DFT results

| Formula | Space group | Theory | ΔH_f [eV per atom] |
|---|---|---|---|
| GdZnI₅ | C2/m | r2SCAN+rVV10 | -1.18 |
| PrPt₃Be | P4mm | GGA-PBE | -0.87 |
| LaFe₂Al₂B | P4/mmm | GGA-PBE | -0.39 |
| Ra2AcSbO6 | R-3 | r2SCANh | -2.77 |
| LiOsWO₆ | P321 | HSE | -1.64 |
| NaTl₂IrF₆ | Fm-3m | r²SCAN | -2.08 |
| RbEuAs₂O₇ | P1 | r²SCAN | -1.97 |
| Fe₆ZnGa | P-6m2 | r²SCAN | -0.02 |
| Li2Ca5Ag | P4/mmm | GGA-PBE | -0.08 |
| BiSb | Imm2 | r2SCAN+D4 | -0.01 |
| MnVO4 | P-421m | r²SCAN | -2.33 |
| CaFeO₂Br | P4mm | r2SCAN+rVV10 | -2.14 |